Simulation summary

MgBi2S6 in C2/m | DFT (PBEsol) | frequency of the lowest Γ-point optical mode (negative values denote imaginary frequencies): -33.11 cm-1
I5 Li1 Sn2 in C2 | SevenNet-0 (machine-learned potential) | frequency of the lowest Γ-point optical mode (negative values denote imaginary frequencies): -42.14 cm-1